DFT results

Crystal	Space group	System	Method	Remark	Bulk modulus [GPa]
AgZn₅	Cmmm	-	PBEsol	-	95
EuMg₅	F4̄3m	-	MACE-MPA-0 (machine-learned potential)	-	31
Mg2NiCd	Fm-3m	on the lattice of Mg2NiCu	MACE-MPA-0 (machine-learned potential)	-	126
Sc₃Pd₂Zn₃Ga	P6̄	-	MACE-MPA-0 (machine-learned potential)	-	84
Na₃CaYTe₄	P4̄3m	-	PET-OMat-S (machine-learned potential)	-	26
BaIn4Sb2	C2/m	-	PET-OMAD-S (machine-learned potential)	-	36
Cr2CoB2	Immm	-	PET-OMat-S (machine-learned potential)	-	278
YHfGe	P4/nmm	lattice fixed to that of YTiGe	PBEsol	-	126
Cd2MgSSe2	P-3m1	-	PET-MAD-S 1.6 (machine-learned potential)	-	69
CsKLiSb	P21/m	-	r2SCAN	-	14
Ru₃Pd₃Al₅In	Cmm2	-	PET-OMAD-S (machine-learned potential)	-	174
LaMn₂	Fd3̄m	-	vdW-DF	not the ground state	36